* ZnVF6 (R-3m, rhombohedral): WC (remark: doubtful: it includes the strain energy of another functional's geometry) E_form -2.3 eV/atom
* Ta3Rh5 (Cmmm, orthorhombic), under biaxial strain of -0.8% in the (001) plane: DFT-r2SCAN calculated bandgap energy 0.0 eV